Relaxed structures from a DFT study of a Si vacancy near the interface of HfO2/SiO2 on Si0.75Ge0.25(001) strained to Si

They can include metastable forms and reference structures, such as a clean host or a free molecule. Learned potentials proposed many of the starting structures, and made any amorphous part.

A periodic cell (Ge22H4Hf33O130Si99), relaxed in r2SCAN:
288
Lattice="10.8885 0 0 0 10.8885 0 1.0626 -0.3853 38.1647" pbc="T T T"
O 2.892 2.589 0.102
O 8.719 7.978 0.148
Si 3.982 3.814 0.239
Si 1.558 1.674 0.348
Si 3.997 9.432 0.291
Si 7.416 7.021 0.4
Si 7.575 1.727 0.521
Si 9.151 3.591 0.545
O 1.664 6.391 0.815
Ge 5.642 8.191 1.517
Si 5.682 2.72 1.637
Si 2.847 5.494 1.577
Si 8.731 10.801 1.563
Ge 2.617 10.779 1.65
Ge 0.078 2.737 1.802
Ge 8.466 5.478 1.827
Si 4.223 1.291 2.949
Ge 7.084 9.604 2.899
Si 4.296 6.792 2.959
Si 6.975 4.092 3.127
Ge 1.558 4.154 3.071
Si 10.038 7.016 3.118
Si 1.247 9.217 3.1
Si 9.782 1.24 3.18
Si 5.634 0.002 4.333
Ge 2.937 2.679 4.402
Si 8.357 2.68 4.427
Si 5.61 5.459 4.428
Si 2.911 8.124 4.367
Ge 8.393 8.182 4.392
Si 0.242 5.501 4.505
Si 0.222 10.785 4.528
Si 6.972 1.338 5.745
Si 4.296 9.51 5.737
Si 1.584 1.311 5.828
Si 4.275 4.087 5.774
Si 9.732 4.07 5.789
Si 1.627 6.798 5.823
Si 7.01 6.791 5.79
Si 9.7 9.518 5.855
Ge 5.621 2.697 7.138
Si 2.982 -0.004 7.165
Ge 8.326 0.003 7.188
Si 0.209 2.702 7.168
Ge 2.944 5.429 7.211
Si 8.389 5.447 7.158
Ge 11.08 8.119 7.18
Si 5.653 8.163 7.156
Ge 7.002 4.093 8.547
Si 4.297 1.345 8.58
Si 9.732 1.36 8.55
Si 1.548 4.062 8.565
Si 4.338 6.794 8.568
Si 9.718 6.77 8.592
Ge 1.577 9.537 8.552
Si 6.988 9.505 8.576
Si 5.68 0.004 9.945
Si 11.042 -0.021 9.916
Si 2.952 2.755 9.913
Si 11.09 5.418 9.949
Si 8.361 8.158 9.945
Ge 8.358 2.686 9.97
Si 5.646 5.442 9.963
Ge 2.966 8.147 9.967
Si 1.555 1.366 11.148
Si 9.704 4.094 11.302
Si 1.56 6.776 11.329
Si 6.995 6.805 11.303
Si 4.367 9.54 11.303
Si 6.999 1.318 11.404
Si 4.312 4.085 11.365
Si 9.696 9.52 11.355
Ge 2.954 0.079 12.529
Ge 11.058 2.635 12.556
Si 2.976 5.506 12.709
Ge 8.34 5.456 12.713
Si 11.097 8.155 12.685
Si 8.337 -0.048 12.805
Si 5.661 2.705 12.774
Ge 5.683 8.168 12.756
Ge 1.563 4.048 13.894
Si 1.639 9.569 13.891
Si 4.287 1.307 14.092
Si 9.766 1.296 14.076
Si 9.748 6.83 14.093
Si 6.983 4.08 14.172
Si 4.234 6.888 14.192
Ge 7.033 9.501 14.358
Si 2.639 2.48 15.243
Si 10.923 5.19 15.245
Si 0.541 0.154 15.312
Si 8.712 2.949 15.33
Si 3.253 8.745 15.368
Si 5.052 10.391 15.414
Si 5.837 5.739 15.456
Si 8.252 7.814 15.636
O 1.568 1.352 15.754
O 9.819 4.08 15.809
O 7.064 6.728 15.896
H 0.806 5.795 16.351
O 3.063 3.29 16.585
O 8.175 2.178 16.669
O 11.182 10.225 16.72
H 5.293 -0.069 16.823
O 2.471 8.629 16.84
O 5.106 5.399 16.876
O 8.895 8.061 17.132
Si 1.27 9.344 17.694
O 6.48 3.551 18.049
Si 2.593 3.365 18.13
Si 7.859 2.708 18.165
O 1.069 3.96 18.245
O 10.028 5.893 18.163
Si 5.312 4.644 18.281
Si 9.782 7.482 18.37
O 11.216 8.231 18.394
O 2.685 1.884 18.746
O 9.228 3.451 18.663
O 3.827 4.203 18.801
Si 10.502 4.476 18.816
O 1.953 10.25 18.849
O 7.441 1.493 19.119
O 5.941 5.572 19.452
Si 2.06 0.745 19.689
O 8.998 7.725 19.798
O 0.559 1.275 20.046
O 6.663 10.067 20.139
Si 7.526 0.544 20.41
O 10.725 4.731 20.386
O 9.122 0.258 20.601
O 2.918 0.564 21.04
Si 6.379 5.186 20.967
Si 10.385 1.034 21.214
O 7.824 4.532 21.239
Si 9.19 7.989 21.39
Hf 5.992 8.799 21.469
O 5.277 4.154 21.599
O 6.374 6.659 21.67
O 10.358 8.956 21.744
O 7.067 1.217 21.797
O 3.246 5.754 21.828
Hf 9.709 4.465 21.991
O 10.024 2.418 22.058
O 4.141 8.229 22.05
O 9.317 6.581 22.247
O 7.848 8.57 22.214
O 2.84 3.14 22.325
O 1.542 7.695 22.309
Si 3.881 4.36 22.356
O 11.044 0.285 22.494
Si 3.004 7.182 22.532
O 5.388 10.278 22.727
Hf 3.135 1.035 22.949
O 11.283 4.818 23.307
Hf 0.684 9.235 23.282
O 2.575 9.953 23.449
Hf 7.569 6.637 23.494
Hf 6.569 0.857 23.683
O 4.895 1.966 23.73
O 1.582 1.818 23.9
O 3.832 4.593 24.016
O 6.457 5.01 23.984
Hf 10.426 1.546 24.116
O 8.849 4.868 24.111
O 8.399 1.989 24.16
O 3.337 7.201 24.208
O 5.87 7.616 24.202
Hf 1.832 3.832 24.339
Hf 4.433 9.193 24.275
O 11.453 7.829 24.815
Hf 10.42 6.038 24.89
O 8.718 7.458 24.943
O 10.619 10.605 24.882
O 6.207 10.157 25.04
O 3.704 0.351 25.197
Hf 7.494 3.612 25.172
Hf 5.025 5.925 25.152
O 10.989 3.08 25.419
O 1.368 5.485 25.63
O 6.569 1.679 25.697
Hf 4.529 2.213 25.866
O 2.705 3.02 26.07
O 5.577 4.016 26.097
Hf 2.152 7.32 26.166
O 3.705 8.782 26.178
O 6.685 6.281 26.483
O 3.752 6.023 26.682
O 8.587 9.78 26.672
O 9.774 6.001 26.764
Hf 6.807 -0.227 26.901
Hf 8.283 7.597 26.935
Hf 10.505 10.434 26.936
O 1.435 0.788 26.994
O 1.264 9.129 27.007
Hf 3.002 10.49 27.037
O 7.98 3.77 27.065
O 9.904 1.463 27.179
Hf 0.932 2.729 27.326
O 4.669 0.91 27.499
O 6.474 8.831 27.691
Hf 6.491 4.929 28.054
O 1.95 6.929 28.228
O 9.956 7.954 28.168
O 7.245 1.147 28.341
O 10.371 3.92 28.353
Hf 8.857 2.502 28.525
O 2.219 3.826 28.494
O 4.886 3.695 28.63
Hf 3.366 5.494 28.689
O 8.008 6.184 28.707
Hf 9.937 5.856 28.898
O 5.217 6.407 29.013
O 2.751 9.748 28.995
O 10.603 10.348 29.015
Hf 0.822 8.526 29.106
Hf 5.582 1.898 29.361
O 0.919 1.887 29.495
Hf 5.751 8.356 29.521
O 7.285 3.479 29.564
O 5.392 10.51 29.809
O 3.713 1.533 30.052
O 11.073 6.931 30.24
O 9.265 1.889 30.417
Hf 2.344 2.994 30.376
O 7.363 8.246 30.501
O 2.891 5.121 30.585
Hf 3.576 10.39 30.649
Hf 10.889 0.504 30.726
O 9.543 4.663 30.898
O 4.366 8.482 30.996
O 0.914 9.362 31.011
O 5.834 2.51 31.398
Hf 7.923 3.237 31.553
O 1.932 0.871 31.744
O 1.054 3.657 31.849
Si 10.579 4.486 32.117
Si 7.722 8.378 32.071
Hf 11.168 7.837 32.231
O 3.493 3.385 32.26
O 7.064 4.911 32.255
O 9.165 7.754 32.275
O 9.878 0.137 32.414
O 2.384 7.194 32.407
O 7.501 9.916 32.495
Si 4.824 2.593 32.681
Hf 2.522 5.177 32.706
O 7.777 1.691 32.774
O 11.253 5.787 32.789
O 3.192 9.846 32.797
O 6.497 7.57 32.88
O 4.243 1.113 33.047
Hf 4.064 7.97 33.04
Si 8.413 0.246 33.079
Si 2.727 0.473 33.132
O 4.707 5.949 33.107
O 9.739 3.57 33.206
Si 6.356 5.928 33.255
O 11.05 8.862 33.923
O 5.425 3.301 34.022
O 1.898 0.761 34.454
O 8.28 0.082 34.706
O 2.557 5.294 34.702
O 7.127 5.826 34.693
Si 9.964 3.442 34.869
O 3.368 7.8 34.89
O 11.496 2.887 35.208
O 9.145 7.52 35.281
Si 10.642 8.198 35.32
O 8.769 2.53 35.426
O 9.628 4.937 35.371
O 3.459 2.51 35.489
Si 5.088 2.766 35.541
O 11.671 6.963 35.496
Si 1.925 1.93 35.588
Si 8.474 6.075 35.585
Si 2.383 6.667 35.575
Si 7.81 1.244 35.725
O 6.193 1.557 35.688
O 10.817 9.201 36.598
O 5.371 3.765 36.801
O 1.821 1.241 37.052
O 7.99 6.019 37.132
O 8.156 0.774 37.221
H 5.688 9.787 37.327
H 10.718 3.603 37.377
Si 2.52 7.211 37.876
O 3.932 8.023 37.851
Si 11.011 8.677 38.158

A periodic cell (Ge22H4Hf33O130Si99), relaxed in r2SCAN:
288
Lattice="10.8885 0 0 0 10.8885 0 1.0626 -0.3853 38.1647" pbc="T T T"
O 2.853 2.675 0.144
Si 9.866 9.114 0.08
Si 3.958 3.885 0.242
Si 1.719 7.276 0.188
O 8.585 8.096 0.176
Si 3.976 9.429 0.317
Si 1.543 1.719 0.366
Si 7.363 7.045 0.414
Si 7.538 1.798 0.522
Si 9.136 3.642 0.54
Si 8.658 0.007 1.615
Si 5.66 2.787 1.649
Si 2.886 5.611 1.598
Ge 5.621 8.222 1.561
Ge 2.597 10.81 1.65
Ge 0.054 2.785 1.808
Ge 8.476 5.537 1.833
Si 4.198 1.345 2.95
Ge 7.05 9.651 2.932
Ge 1.523 4.257 3.037
Si 4.307 6.84 3.033
Si 6.98 4.149 3.139
Si 10.039 7.103 3.145
Si 1.224 9.245 3.119
Si 9.767 1.303 3.212
Si 5.602 0.06 4.356
Ge 2.908 2.757 4.382
Si 2.897 8.177 4.405
Ge 8.374 8.241 4.421
Si 8.345 2.739 4.457
Si 5.627 5.503 4.471
Si 0.217 5.56 4.524
Si 0.213 10.834 4.545
Si 1.573 1.378 5.83
Si 6.955 1.389 5.761
Si 4.26 4.131 5.783
Si 9.719 4.126 5.815
Si 1.609 6.845 5.847
Si 7.008 6.843 5.826
Si 4.276 9.568 5.767
Si 9.69 9.572 5.876
Si 2.962 0.058 7.181
Ge 8.31 0.054 7.205
Ge 5.601 2.743 7.154
Si 11.085 2.752 7.184
Ge 2.933 5.474 7.225
Si 8.384 5.5 7.191
Si 5.638 8.215 7.178
Ge 11.065 8.168 7.202
Si 4.284 1.392 8.6
Si 9.72 1.408 8.565
Si 1.538 4.107 8.581
Ge 6.986 4.139 8.562
Si 4.324 6.839 8.584
Si 9.71 6.818 8.62
Ge 1.563 9.59 8.567
Si 6.977 9.553 8.595
Si 11.026 0.025 9.933
Si 2.939 2.8 9.93
Si 5.668 0.048 9.962
Ge 8.344 2.731 9.983
Si 5.632 5.487 9.979
Si 11.083 5.462 9.968
Ge 2.952 8.194 9.98
Si 8.347 8.203 9.964
Si 1.543 1.408 11.161
Si 9.693 4.135 11.315
Si 1.55 6.82 11.345
Si 6.983 6.847 11.318
Si 4.356 9.579 11.316
Si 6.988 1.36 11.419
Si 4.3 4.127 11.381
Si 9.683 9.563 11.372
Ge 2.942 0.118 12.539
Ge 11.046 2.674 12.569
Si 2.964 5.546 12.723
Ge 8.329 5.494 12.724
Si 11.083 8.195 12.699
Si 8.324 -0.008 12.821
Si 5.649 2.744 12.787
Ge 5.672 8.207 12.771
Ge 1.553 4.084 13.908
Si 1.631 9.605 13.9
Si 4.277 1.34 14.101
Si 9.759 1.331 14.087
Si 9.738 6.864 14.105
Si 6.975 4.114 14.183
Si 4.226 6.921 14.203
Ge 7.022 9.537 14.373
Si 0.533 0.185 15.325
Si 2.629 2.51 15.251
Si 8.703 2.981 15.34
Si 10.912 5.224 15.258
Si 3.244 8.773 15.374
Si 5.039 10.425 15.427
Si 5.828 5.768 15.465
Si 8.241 7.845 15.645
O 1.556 1.385 15.767
O 9.809 4.113 15.822
O 7.05 6.762 15.907
H 0.797 5.83 16.362
O 3.063 3.314 16.593
O 8.165 2.199 16.672
O 11.175 10.25 16.729
H 5.277 -0.034 16.836
O 2.456 8.642 16.841
O 5.099 5.416 16.882
O 8.888 8.083 17.14
Si 1.261 9.361 17.697
Si 2.588 3.382 18.136
O 6.464 3.556 18.058
Si 7.848 2.72 18.171
O 1.06 3.97 18.242
O 10.022 5.907 18.166
Si 5.303 4.658 18.286
Si 9.775 7.496 18.374
O 11.206 8.249 18.4
O 9.217 3.465 18.666
O 2.686 1.9 18.75
O 3.818 4.224 18.81
Si 10.495 4.487 18.815
O 1.958 10.261 18.848
O 7.436 1.5 19.123
O 5.942 5.586 19.451
Si 2.065 0.755 19.689
O 8.986 7.728 19.8
O 0.564 1.28 20.047
O 6.665 10.065 20.134
Si 7.528 0.541 20.406
O 10.725 4.737 20.385
O 9.125 0.253 20.583
O 2.927 0.564 21.036
Si 6.384 5.187 20.961
Si 10.384 1.028 21.207
O 7.828 4.528 21.228
Si 9.189 7.985 21.391
Hf 5.997 8.795 21.465
O 5.282 4.151 21.585
O 6.383 6.657 21.669
O 10.362 8.948 21.738
O 7.076 1.202 21.801
O 3.247 5.748 21.809
Hf 9.71 4.456 21.987
O 4.146 8.221 22.032
O 10.022 2.41 22.054
O 9.319 6.575 22.244
O 7.851 8.569 22.219
O 2.849 3.131 22.317
Si 3.885 4.356 22.339
O 1.546 7.69 22.294
O 11.036 0.272 22.486
Si 3.009 7.175 22.515
O 5.385 10.272 22.725
Hf 3.148 1.023 22.946
O 11.288 4.805 23.297
Hf 0.689 9.225 23.273
O 2.58 9.944 23.441
Hf 7.577 6.628 23.491
Hf 6.575 0.84 23.688
O 4.904 1.953 23.737
O 1.584 1.802 23.882
O 3.835 4.593 23.996
O 6.467 4.995 23.966
Hf 10.429 1.528 24.108
O 8.855 4.853 24.104
O 8.403 1.973 24.158
O 3.341 7.196 24.191
O 5.875 7.605 24.196
Hf 1.843 3.816 24.32
Hf 4.435 9.182 24.273
O 11.458 7.814 24.803
Hf 10.426 6.02 24.883
O 8.728 7.443 24.942
O 10.626 10.587 24.879
O 6.216 10.135 25.038
Hf 5.037 5.909 25.129
O 3.715 0.327 25.2
Hf 7.5 3.595 25.164
O 10.994 3.063 25.404
O 1.375 5.467 25.616
O 6.579 1.656 25.701
Hf 4.541 2.187 25.876
O 2.714 2.996 26.043
O 5.583 3.998 26.077
Hf 2.155 7.304 26.147
O 3.713 8.76 26.174
O 6.699 6.25 26.47
O 3.756 6.007 26.648
O 8.593 9.756 26.67
O 9.781 5.972 26.756
Hf 6.809 -0.259 26.904
Hf 8.289 7.573 26.933
Hf 10.511 10.406 26.933
O 1.447 0.76 26.987
O 1.273 9.105 27.004
Hf 3.014 10.46 27.045
O 7.99 3.738 27.059
O 9.915 1.438 27.175
Hf 0.931 2.697 27.299
O 4.689 0.866 27.499
O 6.486 8.797 27.697
Hf 6.504 4.895 28.042
O 1.951 6.892 28.206
O 9.966 7.928 28.158
O 7.261 1.111 28.344
O 10.384 3.89 28.347
Hf 8.87 2.473 28.528
O 2.234 3.773 28.456
O 4.901 3.639 28.597
Hf 3.374 5.454 28.628
O 8.014 6.156 28.7
Hf 9.946 5.83 28.889
O 5.218 6.367 28.989
O 2.768 9.703 28.999
O 10.611 10.316 29.015
Hf 0.833 8.495 29.101
Hf 5.596 1.855 29.36
O 0.924 1.841 29.488
Hf 5.758 8.313 29.529
O 7.292 3.447 29.558
O 5.401 10.464 29.811
O 3.723 1.479 30.041
O 11.079 6.907 30.232
Hf 2.358 2.945 30.333
O 9.275 1.858 30.42
O 2.909 5.086 30.514
O 7.369 8.207 30.512
Hf 10.896 0.469 30.731
Hf 3.588 10.339 30.663
O 9.533 4.64 30.878
O 4.388 8.444 31.019
O 0.93 9.338 31.008
O 5.846 2.478 31.397
Hf 7.926 3.215 31.549
O 1.941 0.827 31.753
O 1.053 3.653 31.781
Si 10.576 4.468 32.091
Si 7.72 8.376 32.081
O 3.5 3.352 32.203
Hf 11.171 7.827 32.237
O 7.092 4.893 32.26
O 9.177 7.789 32.303
O 9.883 0.089 32.426
O 2.394 7.18 32.386
O 7.484 9.916 32.49
Hf 2.512 5.151 32.582
Si 4.823 2.574 32.672
O 7.798 1.679 32.782
O 11.244 5.777 32.751
O 3.212 9.811 32.84
O 6.513 7.56 32.9
O 4.247 1.095 33.048
Si 8.415 0.227 33.087
Si 2.737 0.445 33.145
O 4.733 5.919 33.074
Hf 4.06 7.922 33.081
O 9.761 3.552 33.195
Si 6.379 5.913 33.255
O 5.411 3.295 34.013
O 11.169 8.757 33.98
O 1.91 0.745 34.466
O 2.484 5.124 34.544
O 8.269 0.066 34.715
O 7.162 5.825 34.69
Si 9.976 3.423 34.861
O 3.405 7.581 34.927
O 11.495 2.86 35.212
O 9.235 7.481 35.317
O 8.775 2.515 35.41
O 9.643 4.912 35.376
Si 10.746 8.127 35.391
O 3.467 2.491 35.502
Si 5.087 2.772 35.542
Si 2.415 6.412 35.512
Si 1.932 1.923 35.594
Si 8.503 6.061 35.598
Si 7.808 1.242 35.725
O 6.194 1.566 35.685
O 11.772 6.911 35.663
O 10.887 9.166 36.649
O 5.369 3.776 36.801
O 2.741 5.926 37.029
O 1.821 1.253 37.067
O 7.99 6.017 37.139
O 8.145 0.798 37.232
H 5.639 9.753 37.319
H 10.714 3.645 37.374
O 3.953 7.95 37.928

A periodic cell (Ge22H4Hf33O130Si99), relaxed in r2SCAN:
288
Lattice="10.8885 0 0 0 10.8885 0 1.0626 -0.3853 38.1647" pbc="T T T"
Si 9.072 9.553 0.005
O 2.873 2.679 0.078
O 8.208 8.228 0.087
Si 4.018 3.842 0.228
O 2.286 8.266 0.286
Si 3.637 9.218 0.349
Si 1.573 1.726 0.356
Si 7.183 6.959 0.411
Si 7.508 1.891 0.479
Si 9.134 3.672 0.479
Si 1.567 6.816 0.529
Ge 5.447 8.147 1.525
Si 5.684 2.819 1.636
Ge 2.661 0.001 1.665
Ge 0.055 2.8 1.747
Si 3.029 5.431 1.702
Si 8.431 0.154 1.752
Ge 8.52 5.566 1.776
Si 10.414 7.158 2.569
Si 4.282 1.345 2.917
Ge 6.954 9.545 2.91
Ge 1.584 4.136 3.065
Si 7.015 4.192 3.07
Si 4.305 6.808 3.118
Si 1.321 9.361 3.061
Si 9.832 1.334 3.213
Ge 8.598 8.17 4.138
Si 0.273 5.652 4.304
Si 5.636 0.049 4.352
Ge 2.989 2.702 4.399
Si 8.375 2.778 4.403
Si 2.927 8.245 4.392
Si 0.303 -0.02 4.53
Si 5.705 5.505 4.478
Si 7.008 1.399 5.713
Si 9.791 4.21 5.687
Si 7.157 6.885 5.707
Si 9.729 9.555 5.748
Si 1.623 1.392 5.843
Si 4.314 4.133 5.763
Si 1.619 6.87 5.757
Si 4.329 9.566 5.766
Ge 8.367 0.037 7.122
Ge 5.648 2.737 7.126
Si 0.246 2.82 7.113
Si 8.449 5.518 7.122
Si 5.75 8.222 7.106
Ge 11.083 8.175 7.132
Si 3.004 0.052 7.175
Ge 2.956 5.498 7.152
Si 9.773 1.424 8.475
Si 1.582 4.139 8.54
Ge 7.045 4.15 8.501
Si 4.389 6.849 8.498
Ge 1.592 9.577 8.524
Si 4.329 1.394 8.578
Si 9.755 6.828 8.577
Si 7.041 9.563 8.552
Si 5.719 0.048 9.926
Si 11.067 0.041 9.874
Ge 8.395 2.729 9.923
Si 2.978 2.815 9.889
Si 5.676 5.491 9.917
Si 11.128 5.479 9.934
Ge 3.008 8.189 9.921
Si 8.397 8.21 9.928
Si 1.581 1.417 11.118
Si 4.344 4.139 11.336
Si 9.736 4.137 11.268
Si 1.603 6.828 11.307
Si 7.02 6.852 11.272
Si 4.398 9.58 11.274
Si 9.73 9.577 11.329
Si 7.037 1.368 11.376
Ge 2.98 0.121 12.496
Ge 11.083 2.679 12.535
Si 5.689 2.75 12.744
Si 3.006 5.549 12.692
Ge 8.363 5.494 12.68
Ge 5.707 8.204 12.736
Si 11.129 8.203 12.658
Si 8.365 -0.003 12.783
Ge 1.59 4.088 13.879
Si 1.67 9.61 13.866
Si 4.312 1.348 14.062
Si 9.793 1.337 14.057
Si 7.011 4.118 14.147
Si 9.774 6.869 14.065
Si 4.263 6.923 14.18
Ge 7.06 9.539 14.336
Si 2.662 2.511 15.225
Si 10.941 5.226 15.226
Si 0.566 0.185 15.29
Si 8.732 2.983 15.316
Si 3.279 8.782 15.346
Si 5.865 5.766 15.442
Si 5.077 10.432 15.389
Si 8.277 7.846 15.618
O 1.594 1.38 15.738
O 9.837 4.117 15.797
O 7.087 6.761 15.88
H 0.814 5.833 16.339
O 3.08 3.303 16.582
O 8.187 2.208 16.653
O 11.201 10.251 16.696
H 5.316 -0.021 16.796
O 2.488 8.655 16.816
O 5.15 5.404 16.867
O 8.915 8.078 17.123
Si 1.286 9.366 17.669
Si 2.602 3.382 18.123
O 6.475 3.528 18.069
Si 7.87 2.708 18.159
O 1.076 3.976 18.238
O 10.047 5.91 18.17
Si 5.326 4.646 18.274
Si 9.8 7.501 18.362
O 11.231 8.256 18.378
O 9.232 3.467 18.655
O 2.687 1.909 18.759
O 3.834 4.227 18.79
Si 10.51 4.486 18.811
O 1.971 10.268 18.828
O 7.483 1.479 19.115
O 5.957 5.566 19.453
Si 2.066 0.753 19.682
O 9.018 7.736 19.797
O 0.559 1.261 20.049
O 6.663 10.062 20.144
Si 7.532 0.536 20.414
O 10.727 4.719 20.388
O 9.123 0.235 20.628
O 2.922 0.558 21.036
Si 6.38 5.168 20.968
Si 10.393 1.014 21.223
O 7.823 4.512 21.249
Si 9.191 7.973 21.395
Hf 5.993 8.781 21.465
O 5.274 4.137 21.597
O 6.37 6.638 21.68
O 7.059 1.206 21.8
O 3.243 5.736 21.834
O 10.353 8.938 21.776
Hf 9.713 4.446 21.991
O 10.029 2.397 22.069
O 4.146 8.208 22.065
O 9.313 6.56 22.246
O 7.844 8.549 22.216
O 2.84 3.121 22.331
O 1.544 7.678 22.319
Si 3.88 4.342 22.357
O 11.061 0.266 22.5
Si 3.006 7.162 22.542
O 5.397 10.249 22.737
Hf 3.131 1.013 22.946
O 11.283 4.793 23.316
Hf 0.69 9.214 23.297
Hf 7.567 6.607 23.497
O 2.584 9.935 23.456
Hf 6.57 0.83 23.69
O 4.887 1.927 23.745
O 1.585 1.796 23.909
O 3.832 4.571 24.018
O 6.458 4.98 23.996
Hf 10.428 1.521 24.12
O 8.848 4.839 24.116
O 8.399 1.957 24.171
O 3.335 7.178 24.219
O 5.87 7.584 24.221
Hf 1.837 3.808 24.345
Hf 4.435 9.167 24.29
O 11.451 7.804 24.83
Hf 10.415 6.01 24.899
O 10.626 10.581 24.898
O 8.712 7.423 24.957
O 6.21 10.124 25.054
O 3.705 0.311 25.234
Hf 7.493 3.58 25.184
Hf 5.026 5.895 25.161
O 10.986 3.047 25.428
O 1.364 5.455 25.638
O 6.567 1.647 25.707
Hf 4.527 2.169 25.884
O 2.704 2.988 26.073
O 5.574 3.982 26.108
Hf 2.148 7.288 26.177
O 3.705 8.745 26.195
O 6.68 6.245 26.503
O 3.745 5.991 26.687
O 8.59 9.738 26.687
O 9.769 5.961 26.773
Hf 6.808 10.613 26.92
O 1.444 0.747 27.024
Hf 8.279 7.556 26.952
O 1.268 9.092 27.034
Hf 10.509 10.394 26.95
O 7.978 3.727 27.08
Hf 3.011 10.445 27.073
O 9.908 1.422 27.2
Hf 0.925 2.686 27.325
O 4.675 0.867 27.525
O 6.477 8.794 27.736
Hf 6.487 4.883 28.066
O 1.928 6.874 28.238
O 9.957 7.911 28.184
O 7.245 1.098 28.359
O 10.372 3.877 28.366
Hf 8.856 2.46 28.544
O 2.219 3.764 28.497
O 4.88 3.644 28.64
Hf 3.359 5.443 28.679
O 8.006 6.137 28.72
Hf 9.936 5.817 28.908
O 5.202 6.362 29.027
O 2.767 9.677 29.035
O 10.605 10.302 29.037
Hf 0.821 8.481 29.131
Hf 5.571 1.842 29.372
O 0.906 1.837 29.525
O 7.276 3.43 29.573
Hf 5.733 8.304 29.568
O 5.381 10.453 29.843
O 3.702 1.471 30.073
O 11.053 6.9 30.271
O 9.256 1.842 30.439
Hf 2.338 2.94 30.375
O 7.349 8.173 30.543
O 2.871 5.088 30.57
Hf 10.879 0.455 30.749
Hf 3.578 10.32 30.703
O 9.518 4.623 30.896
O 0.913 9.32 31.041
O 4.386 8.437 31.092
O 5.826 2.46 31.407
Hf 7.904 3.201 31.561
O 1.924 0.805 31.778
O 1.036 3.636 31.837
Si 10.555 4.455 32.114
Si 7.684 8.354 32.113
O 7.033 4.884 32.23
O 3.481 3.344 32.253
Hf 11.139 7.811 32.265
O 9.856 0.053 32.438
O 9.146 7.784 32.355
O 2.367 7.171 32.464
O 7.443 9.897 32.509
Si 4.81 2.552 32.684
Hf 2.49 5.139 32.664
O 7.778 1.66 32.793
O 11.209 5.767 32.779
O 6.475 7.537 32.932
O 3.18 9.788 32.898
Si 8.387 0.205 33.092
O 4.234 1.069 33.05
O 4.687 5.897 33.139
Si 2.72 0.429 33.169
O 9.725 3.541 33.21
Hf 4.015 7.91 33.176
Si 6.34 5.886 33.257
O 5.423 3.267 34.016
O 11.157 8.705 34.043
O 1.896 0.733 34.486
O 2.354 5.197 34.63
O 8.253 0.041 34.722
O 7.159 5.77 34.665
Si 9.961 3.401 34.871
O 3.398 7.551 35.058
O 11.482 2.84 35.202
O 8.753 2.499 35.42
O 9.646 4.895 35.391
O 9.205 7.441 35.36
O 3.457 2.508 35.482
Si 5.085 2.761 35.546
Si 10.685 8.136 35.456
Si 1.928 1.921 35.6
Si 8.47 6.01 35.602
Si 7.789 1.22 35.726
O 6.176 1.537 35.702
Si 2.368 6.428 35.684
O 11.773 7.056 35.939
O 10.642 9.31 36.648
O 5.398 3.777 36.784
O 1.834 1.234 37.062
O 7.895 5.934 37.112
H 5.099 9.172 37.12
O 8.151 0.757 37.228
O 2.655 5.801 37.168
H 10.743 3.603 37.309
